Crystal, Symmetry, Method, Energy of mixing from Cu2ZnSnS4 and Cu2ZnSnSe4 in the I-4 structure [meV/atom]
SnZnCu2Se3S, P1, PET-OMAD-S+D3(BJ) (machine-learned potential), 1.018